Computed values

Crystal & Space group & Functional & Remark & Excess enthalpy over a mechanical mixture of P4/mmm BaSrHf$_{2}$O$_{6}$ and P4/mmm BaSnHf$_{2}$O$_{6}$ [meV atom⁻¹] \\
\hline
Ba$_{2}$SrSnHf$_{4}$O$_{12}$ & I4/mmm, No. 139 & r²SCAN & doubtful: the cell and its end members may not have kept one structure & -0.742 \\